WMoCo6 (P-6m2), -1% biaxial strain in the (0001) plane | PBEsol | density of states within about 0.2 eV of the Fermi level: 0.812 states/eV per atom | spin polarisation near the Fermi level: -0.16 % | largest spin moment on one atom: 0.306 μB | energy relative to the unstrained cell: 4.778 meV/atom | mean in-plane stress, positive in tension: -6.536 GPa